First-principles data

At the HSE06 on r2SCAN geometries level, a Ga atom (bonded to 4 O; 3.19 Å from the defect) at an O vacancy holding one H (charge -1; as H on metal; the missing O was bonded to 2 In and 1 Ga; nearest metals In at 1.4 Å, In at 2.1 Å, Ga at 2.7 Å, Ga at 3.2 Å and Zn at 3.2 Å) in amorphous InGaZnO4 of low density (5.53 g/cm³) (remark: such values missed their lab check; a learned potential made the glass; it may ionize in a larger cell; metals trap two of the electrons, and in HSE06 such forms are almost never as stable as charge +1) shows a gallium-71 quadrupolar coupling C_Q of -11.7 MHz. At the LAK on r2SCAN geometries level, a Ga atom (bonded to 5 O; to 4 O without the defect; 2.32 Å from the defect) at interstitial H (charge +1; as a hydroxyl; nearest metals Ga at 2.3 Å, Ga at 2.3 Å, Ga at 2.8 Å, Ga at 2.8 Å and Ga at 3.2 Å) in amorphous Ga2O3 (remark: such values missed their lab check; a learned potential made the glass) shows a gallium-71 quadrupolar coupling C_Q of -22.4 MHz.